Calculated properties

## Au (111) on top of fcc Co (111)
r2SCAN+rVV10 results
ideal work of separation: 3.01 J/m2
shortest interatomic distance across the interface: 2.53 Å
contact potential difference Φ(Au) − Φ(Co): 0.09 eV

## V₃B₂ (100) on top of Cu₂MgSiSe₄ (110)
r2SCAN+rVV10 results
remark: this method failed a lab check: work of separation
ideal work of separation: 2.42 J/m2

## interface between Mo (110) and TaN-terminated ε-Fe2N-type Ta₂N (1̄21̄1)
r2SCAN+rVV10 results
ideal work of separation: 4.60 J/m2
Wad (capped at 2γ_metal): 4.60 J/m2
contact angle: 69 °
film–substrate separation: 2.28 Å

## BaSe (100) on top of Ba₃GeO (010)
r2SCAN+rVV10 results
ideal work of separation: 0.52 J/m2
shortest interatomic distance across the interface: 2.52 Å
interface dipole potential step ΔV: 0.23 eV